cubic MnZn3Se4 (space group P-43m)
functional: revTPSS
net magnetic moment: 0.62 μB per atom

tetragonal TiCo2Ge (space group I4/mmm)
functional: r²SCAN
net magnetic moment: 0.50 μB per atom
measured: TiCo2Ge (phase not stated): saturation moment per atom 0.485 μB (at 4.2 or 5 K)

cubic LaNiSb (space group F-43m), on the lattice of LuNiSb
functional: r²SCAN
net magnetic moment: 0.00 μB per atom

trigonal Ca3FeNb2O9 (space group P-3m1)
functional: GGA-PBEsol
remark: doubtful
net magnetic moment: 0.27 μB per atom

cubic NbCoNiAl (space group F-43m)
functional: optB86b-vdW
net magnetic moment: 0.20 μB per atom

LiFeF6 (space group R-3), on the lattice of LiOsF6
functional: GGA-PBEsol
net magnetic moment: 0.38 μB per atom

rhombohedral La2TiInO6 (space group R-3)
functional: SCAN
net magnetic moment: 0.10 μB per atom

trigonal CrGa2Se4 (space group P-3m1)
functional: r2SCAN+rVV10
net magnetic moment: 0.55 μB per atom

rhombohedral barium hypomanganate (Ba3Mn2O8) (space group R-3m)
functional: GGA-PBEsol
net magnetic moment: 0.31 μB per atom

Mo2Co3Cu (space group R-3m)
functional: r²SCAN
net magnetic moment: 1.13 μB per atom

K2MnF2Cl4 (space group I4/mmm)
functional: r²SCAN
net magnetic moment: 0.33 μB per atom

trigonal Mn5HgS2Te4 (space group P3m1), on the lattice of Cd5HgS2Te4
functional: r²SCAN
net magnetic moment: 2.08 μB per atom